Calculated properties

Task: estimate the r²SCAN result for BeZn3Te4 in P-43m ((111) in-plane biaxial strain of +1.5%, no out-of-plane cell relaxation).
Answer: E_strain 4.724 meV/atom and average in-plane stress (tensile positive) 1.800 GPa

Task: estimate the PET-OMat-S (machine-learned potential) result for W2Co3Al in Cmmm (ε_biax = -2.4% in the (001) plane).
Answer: E_strain 16.38 meV/atom and average in-plane stress (tensile positive) -8.393 GPa

Q: What does GGA-PBEsol give for MgCd2Te3 in Cmc21 (-0.75% [001] uniaxial strain)?
A: The E_strain is 0.295 meV/atom and the tension-positive uniaxial stress is -0.370 GPa.

Q: What does PBEsol+D3(BJ) give for MgZnS2 in R3m (-4.5% biaxial strain in the (0001) plane)?
A: The E_strain is 33.87 meV/atom and the average in-plane stress (tensile positive) is -6.149 GPa.

Q: What does PET-MAD-S 1.6+D3(BJ) (machine-learned potential) give for rutile titania in P42/mnm ([110]–[001] shear strain: +1.8%)?
A: The E_strain is 1.242 meV/atom and the shearing stress is 2.181 GPa.

Q: What does HSE give for In3Ga2As4Sb in R3m ((0001) in-plane biaxial strain of +2%, no out-of-plane cell relaxation)?
A: The E_strain is 8.908 meV/atom and the average in-plane stress (tensile positive) is 2.482 GPa.

Q: What does DFT-LDA give for orthorhombic-II hafnia (ε_biax = +2.4% in the (001) plane)?
A: The E_strain is 15.35 meV/atom and the average in-plane stress (tensile positive) is 10.27 GPa.

Q: What does DFT-LDA give for zinc(II) oxide (ZnO) in F-43m (-2.4% [110] uniaxial strain)?
A: The E_strain is 2.403 meV/atom and the tension-positive uniaxial stress is -2.775 GPa.